Simulation summary

When LaCoRhAs2 in P4/nmm, tetragonal is calculated with r2SCAN, the total magnetic moment per atom is 0.00 μB/atom.